| Formula | Space group | System | Method | Remark | Result |
|---|---|---|---|---|---|
| the aqueous conversion of [GaF3(OH)(H2O)]⁻ (trigonal bipyramidal, singlet) to [GaF3(OH)]⁻ (tetrahedral, singlet) | - | balanced by liquid water | PBE0-D3(BJ)/SMD//B3LYP-D4 with no outer waters | not checked against measurements | standard Gibbs energy change (ΔG°, 25 °C) -17.6 kJ/mol |
| amorphous oxide with a metal composition of In:Ga:Zn = 2:1:1 | - | O atom (neighbours In at 2.08 Å (which has 5 O), In at 2.10 Å (4 O), In at 2.27 Å (4 O), In at 2.30 Å (5 O); 2.69 Å from the defect) at an O vacancy (charge 0; the missing O was bonded to 3 In and 1 Zn; nearest metals Zn at 1.5 Å, In at 2.1 Å, In at 2.1 Å, In at 2.6 Å and In at 3.5 Å) | LAK ΔSCF on r2SCAN geometries | not checked against measurements; a learned potential made the glass; it may ionize in a larger cell | O 1s chemical shift in binding energy, referenced to the average of all O sites in the defect-free film 0.32 eV |
| *Nb(CH3)3Cl2 decomposition to *Nb(CH3)2Cl2 + *CH3 over the Si-terminated (10-12) facet of NbSi2 already covered by 5.2 I adatoms per nm² | - | in-plane cell area 1.53 nm² | optB88-vdW//rev-vdW-DF2 | the same calculation in rev-vdW-DF2 missed its lab check on clean surfaces' barriers; the layer rearranges into a higher form than its reference, and a lower one may exist | transition-state energy relative to the adsorbed reactant 2.48 eV; E_TS relative to the gas-phase reactant 1.66 eV |
| a shorted capacitor of polar (Pca21) Hf0.5Zr0.5O2 (001) between Ti-ended TiN(111) electrodes | - | 8 cation planes thick, ordered alloy, rock-salt TiN strained to fit the film, single domain, polarization counted from cubic fluorite, with Al in place of all the outermost cations and 1/2 O removed for each outermost cation at its top interface, polarized away from the top interface | LDA on r2SCAN+rVV10 geometries | not checked against measurements; the film became distorted at an interface | electric field in the film perpendicular to the interfaces (positive in the polarisation direction) -6.1 MV/cm |
| Sn-doped polar orthorhombic Hf0.5Zr0.5O2 (Pca2₁) with Sn on 6.25% of cation sites | - | (111) thin film under +2% epitaxial strain, equal biaxial, one Hf15Zr15Sn2O64 SQS supercell, single-domain, Cartesian 1 along the longest lattice vector of the polar cell, 3 along +P with fluorite as the zero of polarization | r²SCAN | not checked against measurements | d33,f along the film normal -2.67 pm/V |
| InGaZnO4 (amorphous, 6.9 surface OH per nm²) | - | Al atom (in C2H6AlO; bonded to O and C, and to 2 O of the surface) of the adsorbed product of the step O-AlEt2* + H2O → O-AlEt(OH)* + C2H6 (earlier: AlEt3 monomer binds at O-H and loses Et as C2H6), adsorbed at an areal density of 0.86/nm² | PBEsol ΔSCF on r2SCAN+rVV10 geometries | not checked against measurements; one small patch, and a learned potential made the glass; the surface is metastable, as it has a lower form; the product may have lower forms | shift in Al 2p3/2 binding energy from that of Al bonded to 3 C in triethylaluminium vapour -1.20 eV |
| α-GeTe | R3m | interstitial Al | DD-RSH-CAM | a charge may not be stable; a lower state may be missing; this method missed its lab check | most positive thermodynamically stable charge state 3 e |
| diamond(100)-(2×1), with one H on each dimer atom, after replacing 11.9 H per nm² by Cl | - | removal of one surface atom as CCl2(g), surface area of 1.01 nm² per cell | r2SCAN+rVV10 | not checked against measurements; an upper bound | lowest removal energy found among the sites, with any ligands supplied by the surface 5.73 eV |
| cyclic adsorbate cyclo[C(CH2CH3)(O)CHCCHCH] on an Ir(100) slab | - | - | optB88-vdW//rev-vdW-DF2 | the same calculation in rev-vdW-DF2 missed its lab check | reaction energy to form it from the gases CH4, H2O and H2 5.93 eV |
| (0001) slab in vacuum with 10 cation layers cleaved from bulk wurtzite ZnO (space group P6_3mc) | - | 2 by 2 cell, the positive face taking up 2 F⁻ and the negative face the same number of H⁺ for every 36 Å² | r2SCAN+rVV10 | not checked against measurements | separation of cation layers 7 and 8 (layer 1 at the face with positive polarization charge) 2.608 Å; separation of cation layers 8 and 9 (layer 1 at the face with positive polarization charge) 2.608 Å; separation of cation layers 9 and 10 (layer 1 at the face with positive polarization charge) 2.615 Å |
| a free-standing (101) film of 6 cation layers cut from anatase (I41/amd) TiO2 | - | 2×1 cell, bare, doped with 1 Al for Ti and 1 F for O per 39 Å² cell, dopants in the second cation layer | r2SCAN+rVV10 | not checked against measurements | average change in bond vectors upon doping, cation layer 1 counted from the surface near the dopants 0.04 Å; average change in bond vectors upon doping, cation layer 2 counted from the surface near the dopants 0.13 Å; average change in bond vectors upon doping, cation layer 3 counted from the surface near the dopants 0.02 Å; average change in bond vectors upon doping, cation layer 4 counted from the surface near the dopants 0.01 Å; average change in bond vectors upon doping, cation layer 5 counted from the surface near the dopants 0.01 Å; average change in bond vectors upon doping, cation layer 6 counted from the surface near the dopants 0.01 Å |
| hydroxylated (001) surface of anatase TiO2 with 4.7 terminal OH groups per nm² | - | F atom (bonded to Mo; F-Mo 1.84 Å; one of 2 alike) of intact adsorbed MoF6, adsorbed at an areal density of 0.78/nm² | r2SCAN ΔSCF on r2SCAN+rVV10 geometries | not checked against measurements; the real surface's full reconstruction is left out; at best metastable, as a reacted form is lower | initial-state component of the F 1s binding energy shift with respect to F bound to Mo in gaseous MoF6 -1.16 eV |
| Ti3SiC2 | P63/mmc | Ca on Ti's site, the lowest of the inequivalent sites | PBEsol on r2SCAN geometries | not checked against measurements | solution energy of Ca relative to bulk Ca and bulk Ti 3.23 eV |
| reaction Al(Me-amd)Cl2* → Al(Me-amd)Cl* + Cl* on Al/Cu-terminated η2-CuAl(001) (axes b < c < a) | - | Me-amd: N,N'-dimethylacetamidinate | optB88-vdW//rev-vdW-DF2 | the same calculation in rev-vdW-DF2 missed its lab check | transition-state energy relative to the adsorbed reactant 0.23 eV; E_TS relative to the gas-phase reactant -1.95 eV |
| AbA/BcB/AbA/BaB-stacked 4L WSe2 | - | stacking listed bottom to top, anions in uppercase | optB86b-vdW | not checked against measurements; sensitive to the choice of valence shells | binding energy per pair of adjacent layers 25.00 meV/Å^2 |
| Al-vacancy defect near the interface between Al2O3 and Al0.25Ga0.75N(0001) | - | 0.8 Å inside Al0.25Ga0.75N from its Ga-polar (0001) interface with Al2O3 (interface 1), bonded to 3 N and 1 O | HISS | one site in one model; the same calculation in HSE06 missed its lab check | effective correlation energy U_eff at charge state -2 0.52 eV |